First-principles data

ordered Cs0.75K0.25Cl (Im-3m) by DFT (LDA) -> bulk modulus 26 GPa
chromatite (CrCaO4) by DFT-r2SCAN -> calculated band gap 2.60 eV